Zn2SrRb2SeS3 [Cm, monoclinic] / r2SCAN meta-GGA / energy of mixing ΔE_mix (reference states: Rb2SrZn2S4 and Rb2SrZn2Se4, both in space group C2/m): -2.717 meV per atom